* (110) TiVO4 surface (C2221), 9.2 Å thick film: GGA-PBEsol net magnetic moment μ 0.16 μ_B/atom
* (100) CrAu8Ag2 surface (P-1), 9.8 Å thick film: GGA-PBEsol (remark: not the ground state) net magnetic moment μ 0.36 μ_B/atom